Calculated properties

crystal; symmetry; case; theory; remark; isotropic hyperfine coupling constant of ¹⁷⁷Hf [MHz]; axial part (A∥ − A_iso)/2 of the ¹⁷⁷Hf hyperfine tensor [MHz]
monoclinic hafnium oxide; No. 14; Sc-Al pair (Sc_Hf–Al_Hf), charge -1, spin 1/2, about C1 symmetry, nucleus: Hf with 7 O at 2.07 to 2.22 Å, 3.14 Å from the atom with the most spin; PBEsol on HSE06 geometries; "this charge is never the stable one; the isotropic part lacks core polarization"; -7.40; -0.29